Computed values

Calculations on the 237Np Mössbauer spectrum of monoclinic Rb₃La₂NpSe₆ (C2/m) with r2SCAN+rVV10 yield a Np isomer shift relative to NpAl₂ of 24 mm/s.
Calculations on Sc2Au3In (P-3m1) with DFT (r2SCAN) yield an occupation n_3d per Sc atom of 1.9, a mean energy of the filled scandium 3d states measured from the Fermi level of -2.59 eV, an occupation n_5d per Au atom of 9.6, a mean energy of the filled gold 5d states measured from the Fermi level of -5.17 eV, an occupation n_5s per In atom of 1.3 and a mean energy of the filled indium 5s states measured from the Fermi level of -6.09 eV.
Calculations on tetragonal K₂ReCl₄F₂ (I4/mmm) with r2SCAN+rVV10 yield a calculated band gap E_g of 1.58 eV.
With r2SCAN+U, we obtain for BaDy2MnO5 (Pnma) an energy offset ΔE to the next same-spin valence band of 0.00 eV.
Calculations on triclinic GeSi₁₅ (P1̄) with DFT (r2SCAN) yield a shortest Si–Si distance of 2.35 Å and a nearest-neighbour bond length d(Ge–Si) of 2.39 Å.
With DFT (r2SCAN), we obtain for the 99Ru Mössbauer spectrum of BaRu3Sn6 (Cmcm) a ⟨δ⟩ relative to Ru metal of -0.59 mm/s.
Calculations on tetragonal Sr₂CuMnO₃S (P4/nmm) with DFT (r2SCAN) yield an occupation n_3d per Cu atom of 9.8, a mean energy of the filled copper 3d states measured from the Fermi level of -2.10 eV, an occupation n_3d per Mn atom of 5.0, a mean energy of the filled manganese 3d states measured from the Fermi level of -3.48 eV, an occupation n_2p per O atom of 5.2 and a mean energy of the filled oxygen 2p states measured from the Fermi level of -3.63 eV.
With DFT (r2SCAN), we obtain for hexagonal Ca₃CoN₃ (P6₃/m) a m_e* (∥ ab) of 8.2 m_e and an electron m* (∥ c) of 16 m_e.
With r2SCAN+rVV10, we obtain for monoclinic Nb₂IrS₆ (C2/m) a bulk elastic modulus of 46 GPa.
Calculations on Cu9GaAl2 (P4/mmm) with DFT (r2SCAN) yield a Cu 3d PDOS at E_F (states/eV/Cu atom) of 0.097, a Ga 4s PDOS at E_F (states/eV/Ga atom) of 0.071, a Ga 4p PDOS at E_F (states/eV/Ga atom) of 0.53 and an Al 3p PDOS at E_F (states/eV/Al atom) of 0.49.
With r2SCAN+rVV10, we obtain for orthorhombic RbZnPuTe₃ (Cmcm) a Pu local moment of 4.97 Bohr magnetons.
Calculations on tetragonal Ca₂RuPt₃Ge₄ (P4̄m2) with DFT (r2SCAN) yield a lightness in the CIE L*a*b* color space of 81, a CIELAB red-green coordinate a* of -3, a CIELAB b* of 8 and a C* value in CIELAB color space of 8.
Calculations on hexagonal NaBe₄SbO₇ (P6₃mc) with r2SCAN shifted to the HSE06 gap yield an optical absorption edge at 1 μm⁻¹ (direct transitions only) of 6.24 eV, a calculated absorption onset relative to the band gap of 0.53 eV, an optical absorption edge at 10 μm⁻¹ (direct transitions only) of 6.68 eV, a direct optical absorption coefficient α at λ = 589 nm of 0.00 per μm and an ideal solar cell efficiency for a 0.5 μm thick absorber with direct absorption only of 0.0 %.
With DFT (r2SCAN), we obtain for tetragonal Mn₂TaGa (P4/mmm) a real permittivity ε′ at 633 nm of 9.7 and an imaginary dielectric function ε_2(633 nm) of 21.
Calculations on monoclinic Cs₂Bi₂PaTe₆ (C2/m) with r2SCAN+rVV10 yield an electron effective mass for density of states calculations of 2.2 m_e, a conduction band effective density of states N_c at room temperature of 8.3e+19 cm⁻³, a gap to the next-higher conduction band in the same spin channel of 0.05 eV, a density-of-states mass m_d* for holes of 18 m_e, an effective valence band density of states (300 K) of 2e+21 cm⁻³ and an energy offset ΔE to the next same-spin valence band of 1.05 eV.
Calculations on tetragonal BaCa₄Zn (P4/mmm) with DFT (r2SCAN) yield a spectral width of the hyperbolic regime of 0.00 eV and an absorptive part ε_2 of the interband dielectric function averaged from 800 to 2500 nm of 29.